First-principles data

Q: What does hybrid DFT (HSE06) give for a CaY8(110) slab (I4/mmm) (7.5 Å thick film)?
A: The density of states within about 0.2 eV of the Fermi level is 1.358 states/eV per atom.

Q: What does DFT-PBEsol give for a Co2Fe3Ni2(11-20) slab (R3m) (6.2 Å thick film)?
A: The surface energy is 2.7 J/m2.